First-principles data

Q: What does DFT-PBEsol give for the band of the O-H stretch of OH bonded to Hf (the highest in wavenumber of 3 such; one mode per cell) at the reacting site before the step Hf-O-H* + AlMe3 → Hf-O-AlMe2* + CH4 (earlier: HfCl4 binds at O-H and loses Cl as HCl, then H2O replaces the grafted group's Cl with OH, releasing HCl (three times)) on α-cristobalite SiO2(101) with 4.9 single silanols per nm² (1.6 nm² cell) (remark: not checked against measurements)?
A: The IR intensity per cell with the field normal to the surface is 110 km/mol.